Calculated properties

| compound | space group | method | result |
|---|---|---|---|
| Sc4MnRu3 | I4/mmm | r2SCAN | ⟨q_Bader⟩(Sc) 1.46 e; ⟨q_Bader⟩(Mn) -0.53 e; ⟨q_Bader⟩(Ru) -1.77 e |
| Mo5Cr11 | Pm | r2SCAN | ⟨q_Bader⟩(Mo) -0.31 e; ⟨q_Bader⟩(Cr) 0.14 e |
| Ba8BiSb3At4 | R-3m | r2SCAN+rVV10 | ⟨q_Bader⟩(Ba) 1.33 e; ⟨q_Bader⟩(Bi) -1.81 e; ⟨q_Bader⟩(Sb) -1.86 e; ⟨q_Bader⟩(At) -0.82 e |
| Rb2BaCdF6 | P21/c | r2SCAN | ⟨q_Bader⟩(Rb) 0.90 e; ⟨q_Bader⟩(Ba) 1.70 e; ⟨q_Bader⟩(Cd) 1.49 e; ⟨q_Bader⟩(F) -0.83 e |
| Sr2MnInSe5 | Cmc21 | r2SCAN+rVV10 | ⟨q_Bader⟩(Sr) 1.52 e; ⟨q_Bader⟩(Mn) 1.19 e; ⟨q_Bader⟩(In) 1.13 e; ⟨q_Bader⟩(Se) -1.07 e |
| Ti2Cr3Mn | R-3m | r2SCAN | ⟨q_Bader⟩(Ti) 1.29 e; ⟨q_Bader⟩(Cr) -0.54 e; ⟨q_Bader⟩(Mn) -0.96 e |
| Gd3NbO7 | P-1 | r2SCAN | ⟨q_Bader⟩(Gd) 2.17 e; ⟨q_Bader⟩(Nb) 2.90 e; ⟨q_Bader⟩(O) -1.34 e |
| AcBrF2 | Cmcm | r2SCAN | ⟨q_Bader⟩(Ac) 2.42 e; ⟨q_Bader⟩(Br) -0.74 e; ⟨q_Bader⟩(F) -0.84 e |
| WCr2B4 | Immm | r2SCAN | ⟨q_Bader⟩(W) 1.18 e; ⟨q_Bader⟩(Cr) 0.91 e; ⟨q_Bader⟩(B) -0.75 e |
| CuNiCoS4 | Imma | r2SCAN | ⟨q_Bader⟩(Cu) 0.60 e; ⟨q_Bader⟩(Ni) 0.75 e; ⟨q_Bader⟩(Co) 0.81 e; ⟨q_Bader⟩(S) -0.54 e |
| ScNi9Sn2 | P4/mmm | r2SCAN | ⟨q_Bader⟩(Sc) 1.51 e; ⟨q_Bader⟩(Ni) -0.29 e; ⟨q_Bader⟩(Sn) 0.57 e |
| Ba2Pd3AgGa4 | P-4m2 | r2SCAN | ⟨q_Bader⟩(Ba) 1.26 e; ⟨q_Bader⟩(Pd) -0.87 e; ⟨q_Bader⟩(Ag) -0.47 e; ⟨q_Bader⟩(Ga) 0.14 e |